LDA run on Ca2RhN2 (I4/mmm), (001) surface, 6.1 Å thick film finished: vacuum work function = 2.85 eV
PBEsol run on CoNi7 (P-6m2), neutral Ni vacancy (site 3 of 3), 24-atom cell finished: electronic DOS in a window of about ±0.4 eV centered on the Fermi energy = 1.491 states/eV per atom, spin polarisation in the vicinity of the Fermi level = -70.32 %, total spin moment m_s of the cell = 18.33 Bohr magnetons, largest local spin magnetic moment μ_spin = 1.818 Bohr magnetons
r2SCAN+rVV10 run on ZrTi2SnS8 (P3m1), As dopant on a S site (site 2 of 8), 1/24 substitution finished: substitutional energy = 3.04 eV
HSE06 run on Al3BNP3 (Cm) finished: theoretical band-gap energy = 0.91 eV
PBEsol run on MgSc4Ag, (101)-oriented film, approx. thickness 13 Å, Zr instead of the outermost Sc finished: vacuum work function = 3.52 eV
HISS run on Ba6Mg5Ag (Cmmm), (100) surface, 9.0 Å thick film (remark: doubtful: it includes the strain energy of another functional's geometry) finished: E_surf = 0.44 J m-2
HSE06 run on MgZrZn2, (110)-oriented film, approx. thickness 12 Å, Li instead of the outermost Mg finished: theoretical band-gap energy = 0.00 eV
PBEsol run on Co2Cu5Al (R-3m), Ni dopant on a Co site, 25% Ni substitution finished: electronic DOS in a window of about ±0.4 eV centered on the Fermi energy = 0.667 states/eV per atom, spin polarisation in the vicinity of the Fermi level = -38.40 %, total spin moment m_s of the cell = 4.721 Bohr magnetons, largest local spin magnetic moment μ_spin = 1.581 Bohr magnetons
PBEsol+DMFT run on TiPd (P4/mmm), (110) surface, 3.9 Å film finished: largest screened d-shell local moment in the paramagnetic phase = 0.722 Bohr magnetons, largest instantaneous d-shell moment m_inst = 1.777 Bohr magnetons, quasiparticle mass enhancement factor m*/m_b = 1.691
HSE06 run on HfPd9Zn2 (P4/mmm), Mg substituting for Zn, 1 in 4 finished: electronic DOS in a window of about ±0.4 eV centered on the Fermi energy = 0.574 states/eV per atom
r2SCAN+SOC run on BaCu2P2 (P4/nmm), neutral P monovacancy (4-fold site), 30-atom supercell (remark: doubtful: the average over energy may be far from the value at the Fermi level itself, and can even change the other way) finished: electronic DOS in a window of about ±0.4 eV centered on the Fermi energy = 0.352 states/eV per atom
HSE06 run on Ti2PdN (P63/mmc), (11-20) surface, 4.4 Å film (remark: doubtful: it includes the strain energy of another functional's geometry) finished: E_surf = 2.13 J m-2